First-principles data

## Sc4Pd3 [R-3m, no. 166]
SevenNet-0 (machine-learned potential) results
lowest ω_opt(Γ) (< 0 if imaginary): 58.75 cm-1

## VMnFe4 [F-43m, no. 216], at the lattice parameters of VMoFe4
optB88-vdW results
remark: doubtful
net magnetization: 1.7 Bohr magnetons per atom

## ordered ZnGeP0.5As1.5 [Amm2, no. 38]
PET-OMat-S (machine-learned potential) results
shear modulus (VRH average): 30.62 GPa
modulus of elasticity (Hill average): 78.08 GPa
maximum zone-centre vibrational frequency of the computational cell: 342.5 cm-1
ΔE relative to the C2 configuration: 53.71 meV per atom
νH: 0.275
vL (polycrystal): 4.529 km/s

## TaCo8 [I4/mmm, no. 139], ferromagnetically ordered
DFT-PBEsol results
theoretical electronic band gap: 0.0 eV

## CsNa2NbO4 [I-42m, no. 121]
optB88-vdW results
formation energy from the elements: -2.5 eV atom⁻¹

## MnFe3N4 [Fmm2, no. 42]
DFT-PBEsol results
D(E) averaged from about 0.4 eV below to about 0.4 eV above EF: 0.797 states/eV per atom

## AsSbSTe2 [Imm2, no. 44]
SevenNet-l3i5 (machine-learned potential) results
formation energy from the elements: 0.1 eV atom⁻¹

## In2SeS [P-6m2], +1% biaxial strain in the (0001) plane
rev-vdW-DF2 results
energy difference ΔE with respect to the unstrained lattice: 1.370 meV per atom
mean in-plane stress σ∥ (positive = tensile): 0.773 GPa